Calculated properties

| compound | functional | remark | common logarithm of an upper bound on the second-order rate coefficient in cm³ molecule⁻¹ s⁻¹ at 100 °C in the infinite-pressure limit | common logarithm of an upper bound on the second-order rate coefficient in cm³ molecule⁻¹ s⁻¹ at 200 °C in the infinite-pressure limit | common logarithm of an upper bound on the second-order rate coefficient in cm³ molecule⁻¹ s⁻¹ at 300 °C in the infinite-pressure limit | common logarithm of an upper bound on the second-order rate coefficient in cm³ molecule⁻¹ s⁻¹ at 400 °C in the infinite-pressure limit |
|---|---|---|---|---|---|---|
| In(CH3)F2 + Al(CH3)3 → In(CH3)2F + Al(CH3)2F (gas-phase ligand exchange) | collision theory for hard spheres 5 Å across | not checked against measurements; no saddle was found, and the real rate may be far lower; the pair may be trapped as a complex | -9.5 | -9.5 | -9.4 | -9.4 |
| homogeneous gas-phase protolytic reaction between Sc(NH2)Cl2 and NH3 producing Sc(NH2)2Cl and HCl | collision-limit rate theory on PBE0-D3(BJ)//ωB97X-D3(BJ) | the same calculation in ωB97M-V missed its lab check on rates; no saddle was found, and the real rate may be far lower; the pair may be trapped as a complex | -24.6 | -21.3 | -19.1 | -17.5 |
| the gas-phase ligand exchange HfH3(CH3O) + BH3 → HfH4 + BH2OCH3 | collision-limit rate theory on ωB97M-V//ωB97X-D3(BJ) | not checked against measurements; no saddle was found, and the real rate may be far lower; the pair may be trapped as a complex | -19.2 | -17.1 | -15.7 | -14.8 |
| ZrH2Cl2 + AlH3 → ZrH3Cl + AlH2Cl (gas-phase ligand exchange) | collision-limit rate theory on CCSD(T)//ωB97X-D3(BJ) | not checked against measurements; no saddle was found, and the real rate may be far lower; the pair may be trapped as a complex | -17.4 | -15.5 | -14.3 | -13.4 |
| homogeneous gas-phase protolytic reaction between Ti(CH3O)3I and CH3OH producing Ti(CH3O)4 and HI | collision-limit rate theory on ωB97M-V//ωB97X-D3(BJ) | this method missed its lab check on rates; no saddle was found, and the real rate may be far lower; a second search found a slower path, over a saddle | -13.3 | -12.7 | -12.2 | -11.9 |
| protonolysis channel of the gas-phase IrCl(CO)3 + HN(CH3)2 reaction leading to Ir(N(CH3)2)(CO)3 + HCl | collision-limit rate theory on PBE0-D3(BJ)//ωB97X-D3(BJ) | the same calculation in ωB97M-V missed its lab check on rates; no saddle was found, and the real rate may be far lower | -23.4 | -20.8 | -19.0 | -17.7 |
| Ti(CH3)3I + Al(CH3)3 → Ti(CH3)4 + Al(CH3)2I (gas-phase ligand exchange) | collision-limit rate theory on CCSD(T)//ωB97X-D3(BJ) | not checked against measurements; no saddle was found, and the real rate may be far lower | -14.4 | -13.3 | -12.6 | -12.0 |
| the gas-phase protolysis ScCl3 + HBr → ScBrCl2 + HCl | collision-limit rate theory on CCSD(T)//ωB97X-D3(BJ) | the same calculation in ωB97M-V missed its lab check on rates; no saddle was found, and the real rate may be far lower | -9.6 | -9.5 | -9.5 | -9.5 |